Computed values

Calculations on A-site-ordered perovskite GdCu3Mn4O12 with r²SCAN+U yield a nearest-neighbour bond length d(Mn–O) of 1.92 Å, a nearest-neighbour bond length d(Cu–O) of 1.95 Å and a nearest-neighbour bond length d(Gd–O) of 2.53 Å.